First-principles data

crystal & space group & system & functional & remark & γ_eng at τ_peak [%] \\
\hline
CoFe (equiatomic iron-cobalt) & Pm-3m & under (110)[001] shear, all other stress components relaxed & GGA-PBEsol & not checked against measurements; in PBEsol an instability sets in before the peak & 24.5 \\
CdS (cadmium sulfide) & P6_3mc & hexagonal wurtzite, shear plane (0001), shear direction [1-100], cell otherwise free to deform & r²SCAN & not checked against measurements & 28 \\